First-principles data

compound; symmetry; theory; remark; result
CoPt₂Ni; Cmmm; DFT (PBEsol); not the ground state; "volumetric mass density 16.44 g cm⁻³; mean NN distance 2.604 angstrom; lattice parameter along the a axis 5.351 angstrom; b-axis length 7.150 angstrom; unit cell dimension c 2.681 angstrom; avg. NN distance at the Co site (12 neighbors) 2.629 angstrom"
La₂CdPb; Amm2; DFT (PBE); -; "volumetric mass density 7.468 g cm⁻³; mean NN distance 3.226 angstrom; lattice parameter along the a axis 4.674 angstrom; b-axis length 4.692 angstrom; unit cell dimension c 12.11 angstrom; avg. NN distance at the Pb site (2 neighbors) 3.077 angstrom"